Computed values

| Compound | Symmetry | Case | Functional | Remark | Electron affinity [eV] |
|---|---|---|---|---|---|
| monoclinic W3MoS8 | No. 6 | 2D sheet, layer count 2 | rev-vdW-DF2 | doubtful | 4.3 |
| Ga2Al3P4As | Imm2 | (010) surface, 3.9 Å film | HSE06 hybrid DFT | - | 3.4 |